Calculated properties

With optB86b-vdW, we obtain for an antiparallel-stacked HfS₂ bilayer (interlayer sliding, AbC AcB → AbC BaC) (with +4% biaxial strain applied, stacking notation starts at the bottom, capitals mark anions) (remark: not checked against measurements; sensitive to the choice of valence shells) a formation energy of a shear domain wall within the FK model of 0.645 eV/nm, a tensile DW energy (FK model) of 0.961 eV/nm and a Frenkel–Kontorova soliton width for a tensile wall of 6.76 nm.
With r2SCAN-D4//ωB97X-D3(BJ), we obtain for dissociative electron capture by Ru(OAc) to form Ru + OAc⁻ in the gas phase (remark: not checked against measurements; an atom's spin-orbit lowering may be too small) a 0 K thermochemical threshold energy of 0.47 eV.